## Ba₂BrCuO₂ (R-3m, No. 166)
r2SCAN+rVV10 results
compression modulus: 48 GPa